{"formula": "wurtzite ZnO(10-10) bearing 11.9 F per nm² after fluorination", "case": "surface Zn atom (bonded to O and 2 F, and to Cl of the adsorbate; 0.2 Å below the adsorbate-free surface's top heavy atom) beside intact adsorbed SiMe3Cl, adsorbate coverage of 0.75 per nm²", "xc": "r2SCAN ΔSCF on r2SCAN+rVV10 geometries", "remark": "its lab check passed, but had no case like this; the surface is metastable, as it has a lower form; at best metastable, as a reacted form is lower; a bond of the surface opens", "ΔBE(Zn 2p3/2) vs. the substrate peak [eV]": 0.79, "Zn 2p3/2 XPS shift due to initial-state effects, measured from the substrate's own peak [eV]": 0.10, "ΔBE_final(Zn 2p3/2) vs. substrate peak [eV]": 0.69}
{"formula": "β-Si3N4(10-10) slab terminated by 4.5 NH2 and 4.5 NH per square nanometer of surface", "case": "Zn atom (bonded to 2 C, and to N of the surface) of intact adsorbed ZnEt2, adsorbate coverage of 0.76 per nm²", "xc": "r2SCAN ΔSCF on r2SCAN+rVV10 geometries", "remark": "not checked against measurements", "Zn 2p3/2 binding-energy shift from the gas-phase ZnEt2 reference (Zn bonded to 2 C) [eV]": -2.76, "initial-state part of the Zn 2p3/2 shift (relative to Zn bonded to 2 C in gaseous ZnEt2) [eV]": -1.57, "final-state (screening) part of the Zn 2p3/2 shift (relative to Zn bonded to 2 C in gaseous ZnEt2) [eV]": -1.19}
{"formula": "bare zinc-blende ZnS(110)", "case": "surface Zn atom (bonded to 3 S, and to N of the adsorbate; level with the adsorbate-free surface's top heavy atom) beside intact adsorbed SiMe3(NMe2), adsorbate coverage of 0.82 per nm²", "xc": "PBEsol ΔSCF on r2SCAN+rVV10 geometries", "remark": "its lab check passed, but had no case like this", "ΔBE(Zn 2p3/2) vs. the substrate peak [eV]": -0.22}